Computed values

MnTeO<sub>3</sub> [Pnma]
functional: r2SCAN+U
formation enthalpy: -1.55 eV per atom

VOF [Pmn21]
functional: r2SCAN+U
formation enthalpy: -2.84 eV per atom

Ga<sub>5</sub>Ge<sub>3</sub> [P-43m]
functional: r2SCAN meta-GGA
formation enthalpy: 0.18 eV per atom

Ni<sub>4</sub>ScSi<sub>3</sub> [Cmc2<sub>1</sub>]
functional: r2SCAN meta-GGA
formation enthalpy: -0.65 eV per atom

PNTe [P1]
functional: r2SCAN+rVV10
formation enthalpy: -0.15 eV per atom

Zr<sub>2</sub>GeO<sub>6</sub> [P2/c]
functional: r2SCAN meta-GGA
formation enthalpy: -3.07 eV per atom

AlSI [Pca2<sub>1</sub>]
functional: rev-vdW-DF2
formation enthalpy: -0.94 eV per atom

In<sub>2</sub>ScN<sub>3</sub> [Cm]
functional: r2SCAN meta-GGA
formation enthalpy: -0.69 eV per atom

Ta<sub>3</sub>InN<sub>6</sub> [Ibca]
functional: r2SCAN meta-GGA
formation enthalpy: -0.92 eV per atom

AgZrO3 [P-1]
functional: r2SCAN meta-GGA
formation enthalpy: -2.14 eV per atom

Fe<sub>3</sub>NaO<sub>5</sub> [Pnnm]
functional: r2SCAN+U
formation enthalpy: -1.73 eV per atom

Ti<sub>15</sub>YO<sub>24</sub> [Cm]
functional: r2SCAN+U
formation enthalpy: -3.16 eV per atom